Simulation summary

| Crystal | Symmetry | Functional | Result |
|---|---|---|---|
| CsOs3O9 | P6/mmm | DFT-r2SCAN | transport spin polarization (negative if minority spins dominate) 0.0 %; lowest plasma frequency ωp along any direction 4.24 eV; maximum plasma frequency over all directions 6.00 eV; ρλ product 12.5 10⁻¹⁶ Ω m²; best-axis ρλ product 9.3 10⁻¹⁶ Ω m²; worst-axis ρλ product 15.1 10⁻¹⁶ Ω m² |
| tetragonal nickel(II) sulfide | P4/nmm | r2SCAN+rVV10 | transport spin polarization (negative if minority spins dominate) 0.0 %; √⟨v_F²⟩ 3.82 10⁵ m/s; lowest plasma frequency ωp along any direction 1.96 eV; ρλ product 8.4 10⁻¹⁶ Ω m²; best-axis ρλ product 6.0 10⁻¹⁶ Ω m²; worst-axis ρλ product 40.6 10⁻¹⁶ Ω m² |